Simulation summary

Sc2SbSe (P-6m2) by r²SCAN => basal-plane ρe-ph at 300 K 29.73 μΩ·cm, ρph(300 K) along c 22.07 μΩ·cm, λe-ph 0.234, electronic mean free path at T = 300 K 8.109 nm
K3AuC4N4 (R3c) by r²SCAN => conduction-band effective mass 4.08 m_0
CaO (F-43m) by r²SCAN => ΔEf -2.97 eV per atom [experiment: CaO (lime, Fm-3m): formation enthalpy = -634.92 kJ/mol (298.15 K)]
Ag5AuZn4 (C2) by optB88-vdW (remark: doubtful: it includes the strain energy of another functional's geometry) => ΔEf -0.04 eV per atom